HfBe₅ (P6/mmm), r2SCAN lattice parameters and atomic positions by DFT (PBEsol) -> areal ballistic conductance for transport normal to the (0001) plane 0.361 ×10¹⁵ S/m², areal ballistic conductance for transport normal to the (10-10) plane 0.418 ×10¹⁵ S/m², areal ballistic conductance for transport normal to the (11-20) plane 0.415 ×10¹⁵ S/m², areal ballistic conductance for transport normal to the (10-11) plane 0.399 ×10¹⁵ S/m²